Simulation summary

Formula & Symmetry & System & Functional & Remark & Result & measured \\
\hline
bare Si(100), with buckled dimers (p(2×2)) versus amorphous SiO2 with 4.1 OH per nm² & - & initial uptake of (tert-butyl)phosphine with no inhibitor, precursor at 10 Pa & transition-state theory on HSE06-D3(BJ)//r²SCAN+rVV10 (no better than guessing on published processes) & r2SCAN+rVV10 missed its lab check on sticking probabilities; first steps on ideal surfaces, not a film's selectivity; one patch of a glass that a learned potential made; the limits are for a further step that takes 1 s or no time; the slab has a lower form; this approach missed its lab check on selectivity; uptake on SiO2 may be too low; uptake on bare Si may be too low & lower-bound log10 uptake selectivity (rate on bare Si over rate on SiO2) at 400 °C 17.7; lower-bound log10 uptake selectivity (rate on bare Si over rate on SiO2) at 500 °C 14.1; lower-bound log10 uptake selectivity (rate on bare Si over rate on SiO2) at 600 °C 11.5; upper-bound log10 relative uptake rate on clean, unpassivated Si with respect to SiO2 at 400 °C 20.1; upper-bound log10 relative uptake rate on clean, unpassivated Si with respect to SiO2 at 500 °C 18.4; upper-bound log10 relative uptake rate on clean, unpassivated Si with respect to SiO2 at 600 °C 16.9 & - \\
α-quartz SiO2(0001), 9.7 geminal silanols/nm², after 0.7 OH/nm² were exchanged for F & - & reaction OH(surface) + 1/2 F2(g) → F(surface) + 1/2 O2(g) + 1/2 H2(g), A = 1.44 nm² per surface cell & r²SCAN+rVV10 & not checked against measurements & coverage-averaged reaction energy, 0 → this coverage -0.44 eV & - \\
[SiO2(OH)2]²⁻(aq) + C6H6O2(aq) ⇌ [SiO(C6H4O2)(OH)2]²⁻(aq) + H2O & - & ligand, in any protonation state: catecholate & ωB97M-V/C-PCM//B3LYP-D4 with no outer waters & not checked against measurements, and ωB97M-V/SMD's mean absolute error on binding constants is 8.1 log units & log10 equilibrium constant (25 °C) 11.7 & - \\
reaction CH3NC* → CH2NC* + H* on Ru/Si-terminated CsCl-type RuSi(110) & - & - & harmonic transition-state theory on optB88-vdW//rev-vdW-DF2 & the same calculation in rev-vdW-DF2 missed its lab check on barriers & lg(k_fwd/s⁻¹) at 200 °C -3.0; lg(k_fwd/s⁻¹) at 300 °C -0.7; lg(k_fwd/s⁻¹) at 400 °C 0.9; log10 of the reverse rate coefficient in s⁻¹ per surface site at 300 °C, for unit coverages of the reacting species 7.6 & - \\
Mn_Al at the Σ3 (111)[1-10] STGB in CsCl-type NiAl & - & solute concentration at the boundary of 1 atom/0.57 nm² & DFT-r2SCAN & not checked against measurements & Rice-Wang embrittlement energy per solute atom, signed negative for embrittlers and positive for cohesion enhancers, solute at its lowest-energy site on either fracture surface -0.17 eV; areal change in separation energy caused by the solute, for the most favorable site on either fracture surface -0.05 J/m^2; free-surface segregation energy ΔE_seg^FS in NiAl, relative to the solute on a substitutional bulk site, for the most stable site on either fracture surface (negative = segregation favored) -0.30 eV & - \\
a-Al2O3 (7.2 OH/nm²) & - & reaction C4H10O3P* + H2O → BuPO3H2 + OH* at a full inhibitor layer of butylphosphonic acid (bound by BuPO3H2 + OH* → PC4H10O3* + H2O; 5.4 per nm²), slab cell with a surface area of 1.11 nm² & rev-vdW-DF2//r²SCAN+rVV10 & r2SCAN+rVV10 missed its lab check on layers' densities and losses; one patch of a glass that a learned potential made; other bonds change too; the reference surface relaxed to a lower form; the slab has a lower form & ΔE_rxn (separated reactants → separated products) 1.26 eV & - \\
a-HfO2 (6.7 OH/nm²) & - & reaction O-H* + MoCl5 → O-MoCl4* + HCl at a full inhibitor layer of (dimethylamino)trimethylsilane (bound by SiMe3(NMe2) + H* → SiC3H9* + C2H7N; 2.5 per nm²), slab cell with a surface area of 1.19 nm² & optB88-vdW//r²SCAN+rVV10 & not checked against measurements; from a constrained structure, not a true saddle; one patch of a glass that a learned potential made & ΔETS (vs. separated reactants) -0.20 eV; activation energy Ea referenced to the adsorbed state 0.72 eV; transition-state energy difference between the inhibited and uninhibited surfaces (inhibited − uninhibited, each at its best site) 1.68 eV & - \\
the reaction CuI* + Al* → AlI* + Cu* on Al-terminated θ-CuAl2(001) & - & - & rev-vdW-DF2 & this method puts whole depositions too far uphill; the surface itself rearranges & ΔE of reaction with adsorbates at infinite separation 0.44 eV & - \\
amorphous InGaZnO4 of low density (5.24 g/cm³) & - & Zn atom (bonded to 4 O; 3.81 Å from the defect) at interstitial H (charge +1; as a hydroxyl; nearest metals Ga at 2.4 Å, Zn at 2.5 Å, Ga at 2.7 Å, Ga at 3.4 Å and Zn at 3.5 Å) & DFT-r2SCAN & such values missed their lab check; a learned potential made the glass & electric quadrupole interaction constant C_Q(⁶⁷Zn) 33.9 MHz; asymmetry ηQ of the quadrupole coupling tensor 0.60 & - \\
TiN(001)/a-HfO2/a-SiO2/TiN(001) with 1.7 nm⁻² of excess O & - & mean line of the regular O atoms 3 to 5.5 Å from the metal in the amorphous SiO2 in a stack & PBEsol ΔSCF on r²SCAN geometries & one small model of the interface; the shift's zero is unsure by a few tenths of an eV; includes this model's interface dipole & O 1s core-level shift with respect to the mean binding energy in a-HfO2 3–5.5 Å from the metal 1.25 eV & - \\
gaseous Ni(C2H4)⁻ & - & doublet, anion of: (ethylene)nickel & ωB97X-D3(BJ) & more diffuse functions might bind the anion more & stockholder (Hirshfeld) charge on Ni -0.55 e; ethylene ligand charge (Hirshfeld) -0.45 e; Hirshfeld spin population on the Ni atom 0.93; Hirshfeld spin population on the ethylene ligand 0.07 & - \\
gas-phase electron-impact dissociative ionization BiOCl + e⁻ → Cl⁺ + BiO + 2e⁻ & - & - & PBE0-D3(BJ)//ωB97X-D3(BJ) & not checked against measurements & 0 K thermochemical limit for the reaction 15.89 eV & - \\
Pd adatom on free-standing monolayer 2H-MoS2 & - & - & r²SCAN+rVV10 & such values missed their lab check & charge-state transition level (+/0) referenced to the VBM -0.19 eV; charge-state transition level (+/0) under the CBM 1.95 eV; (+1/0) charge transition level relative to the vacuum level -6.35 eV & - \\
WSi2 & I4/mmm & C11b structure, under a constant hydrostatic pressure of 8 GPa & DFT-r2SCAN & - & unit-cell parameter a 3.174 angstrom; lattice parameter c 7.731 angstrom & WSi2 (tetragonal, I4/mmm) at ambient pressure: a = 3.212, c = 7.88 Å \\
the gas-phase oxidative addition RhCl(CO)2 + CH4 → RhH(CH3)Cl(CO)2 & - & - & PBE0-D3(BJ)//ωB97X-D3(BJ) & the same calculation in ωB97M-V missed its lab check on activation energies & activation enthalpy at 298 K relative to the separated reactants on the singlet surface 63.6 kJ mol⁻¹ & - \\
otherwise clean silicon (001)-(2×1) surface & - & reaction Ga(C2H5)2* → GaC2H5* + H* + C2H4(g) (β-hydride elimination; the group's β H atom goes to a surface Si atom that is three or more bonds from its site) at the two atoms of one dimer (Si-Ga(C2H5)2 and Si-H), lateral cell area of 2.36 nm² & r²SCAN+rVV10 & not checked against measurements; the surface rearranged as it relaxed & desorption energy of the gas-phase product 0.45 eV & - \\
MoO2Cl2* → MoO2Cl* + Cl* on Mo(110) precovered with 5.3 Cl/nm² & - & lateral cell area: 1.12 nm² & harmonic transition-state theory on rev-vdW-DF2 & this method missed its lab check on clean surfaces' barriers; the layer rearranges into a higher form than its reference, and a lower one may exist; an adsorbed state may be short-lived; it may split as it lands; may be too fast, as any rise to the separated fragments isn't counted & lg(k_fwd/s⁻¹) at 200 °C 10.8; lg(k_fwd/s⁻¹) at 300 °C 11.1; lg(k_fwd/s⁻¹) at 400 °C 11.4 & - \\
AlCl3 on the clean SrO-terminated tetragonal SrTiO3(001) surface & - & undissociated, 0.83 molecules/nm² & RPBE-D3//r²SCAN+rVV10 & not checked against measurements; the real surface's reconstruction is left out & E(adsorbate/surface) − E(surface) − ½E(Al2Cl6) -3.60 eV & - \\
gas-phase reaction Sn(nPr)4 → SnH(nPr)3 + propene & - & - & transition-state theory on CCSD(T)//PBE0-D3(BJ) & not checked against measurements & common logarithm of the unimolecular rate coefficient in the high-pressure limit (s⁻¹), 200 °C -20.2; common logarithm of the unimolecular rate coefficient in the high-pressure limit (s⁻¹), 300 °C -14.2; common logarithm of the unimolecular rate coefficient in the high-pressure limit (s⁻¹), 400 °C -10.0 & - \\
gas-phase reaction TaCl4(OiPr) → TaCl4(OH) + propene & - & - & r²SCAN-D4//PBE0-D3(BJ) & not checked against measurements & Δ‡H at 298 K (one step) 150.5 kJ mol⁻¹ & - \\
Ti(C2H4)Cl3(ads) on Al3Ti(110) with Al termination & - & - & rev-vdW-DF2 & - & q_Bader(ads) -2.34 e; adsorption-induced work function shift Δφ for a surface area of 1.4 nm² per adsorbate 0.17 eV; highest harmonic wavenumber of the adsorbate 2989 cm⁻¹ & - \\
OH-covered Cu2O(100) (5.6 bridging OH per nm²), a model for native Cu oxide & - & reaction O-H* + MoOCl4 → O-MoOCl3* + HCl, slab cell with a surface area of 1.43 nm² & optB88-vdW//r²SCAN+rVV10 & not checked against measurements & ΔE_rxn (separated reactants → adsorbed products) -1.75 eV; ΔE_rxn (separated reactants → separated products) -1.56 eV; E_des of the gaseous product 0.19 eV & - \\
hydroxylated m-ZrO2(-111) with 4.5 × 10¹⁴ bridging OH/cm² & - & reaction MoCl5 → MoCl4* + Cl* at a full inhibitor layer of butylphosphonic acid (bound by BuPO3H2 + OH* → PC4H10O3* + H2O; 4.5 per nm²), less one molecule per cell,, 10 Pa gas pressure, 1.33 nm² cell & transition-state theory on optB88-vdW//r²SCAN+rVV10 & not checked against measurements; a product has no bond to the surface, and might desorb; a surface atom is drawn up, over an unknown barrier; an unconfirmed saddle; the reference layer relaxed to a lower form; with estimated vibrations & log10(net TOF / s⁻¹) at 250 °C, without competing reactions -9.4; log10(net TOF / s⁻¹) at 400 °C, without competing reactions -7.4; log10(net TOF / s⁻¹) at 550 °C, without competing reactions -6.1 & - \\
Σ = 13 (510)[001] symmetrical tilt grain boundary decorated with aluminum in face-centred cubic Cu & - & number of solute atoms per unit GB area = 1.02 nm⁻² & RPBE & the same calculation in r2SCAN missed its lab check & solute segregation energy from its most stable site in bulk Cu to the most favourable segregation site (negative for exothermic segregation) -0.08 eV & - \\